Simulation summary

C15 Pt2Ce
functional: GGA-PBE
modulus of rigidity: 73.5 GPa
modulus of elasticity: 190 GPa

SrMo2O7 (C2/c)
functional: r²SCAN
modulus of rigidity: 12.6 GPa
modulus of elasticity: 33.9 GPa

calcium lead titanium oxide CaPb6Ti7O21 (P4mm)
functional: r2SCAN+rVV10
modulus of rigidity: 55 GPa
modulus of elasticity: 140 GPa

Sn2Ti9B2S6 (P-6m2)
functional: GGA-PBE
modulus of rigidity: 95 GPa
modulus of elasticity: 231 GPa

BeMoO4 (beryllium molybdate) (P3_121)
functional: r2SCAN+U
modulus of rigidity: 20.9 GPa
modulus of elasticity: 43.4 GPa

beryllium aluminum boride Be5Al3B4 (P-4m2)
functional: GGA-PBE
modulus of rigidity: 130 GPa
modulus of elasticity: 299 GPa

tungsten cobalt boride WCoB (P-62m), NM calculation
functional: r²SCAN
modulus of rigidity: 175 GPa
modulus of elasticity: 451 GPa

Ni2MnGa (I4/mmm)
functional: r²SCAN
modulus of rigidity: 69 GPa
modulus of elasticity: 183 GPa

YbEuPCl (P-3m1)
functional: r²SCAN
modulus of rigidity: 23.6 GPa
modulus of elasticity: 59 GPa

manganese rhodium germanide MnRhGe (Pnma)
functional: r²SCAN
modulus of rigidity: 55 GPa
modulus of elasticity: 146 GPa

CaRhPdP2 (I-4m2)
functional: r²SCAN
modulus of rigidity: 48 GPa
modulus of elasticity: 128 GPa

EuGaSn (P63/mmc)
functional: r²SCAN
modulus of rigidity: 32.8 GPa
modulus of elasticity: 80 GPa

Ti6SnBi intermetallic (Pm-3), NM calculation
functional: GGA-PBE
modulus of rigidity: 16 GPa
modulus of elasticity: 46 GPa

cubic Laves phase Ni2Gd
functional: r²SCAN
modulus of rigidity: 49 GPa
modulus of elasticity: 129 GPa

WIrPt2 intermetallic (Pmmn)
functional: r²SCAN
modulus of rigidity: 106 GPa
modulus of elasticity: 288 GPa

Hf2Ga2Sn intermetallic (Fdd2)
functional: r²SCAN
modulus of rigidity: 53 GPa
modulus of elasticity: 139 GPa

CsCuCl3 (caesium copper trichloride) (I4/mcm)
functional: r2SCAN+rVV10
modulus of rigidity: 12 GPa
modulus of elasticity: 32 GPa

europium nickel germanide EuNi2Ge2 (I4/mmm)
functional: r²SCAN
modulus of rigidity: 45 GPa
modulus of elasticity: 117 GPa

magnesium cobalt nickel carbide MgCo2NiC (P4/mmm)
functional: r²SCAN
modulus of rigidity: 98 GPa
modulus of elasticity: 248 GPa

titanium ruthenium boride TiRu3B (Pm-3m)
functional: r²SCAN
modulus of rigidity: 159.1 GPa
modulus of elasticity: 397 GPa

hafnium cobalt silicide Hf3Co4Si4 (Immm)
functional: GGA-PBE
modulus of rigidity: 107 GPa
modulus of elasticity: 270 GPa

Sr3Rh4Pd2Zn6 (I4/mmm)
functional: r2SCAN+rVV10
modulus of rigidity: 24.6 GPa
modulus of elasticity: 67.6 GPa

samarium scandium nitride Sm2ScN3 (P-3m1)
functional: GGA-PBE
modulus of rigidity: 109 GPa
modulus of elasticity: 266 GPa

chromium manganese boride CrMnB8 (P2/m)
functional: r²SCAN
modulus of rigidity: 271.4 GPa
modulus of elasticity: 616 GPa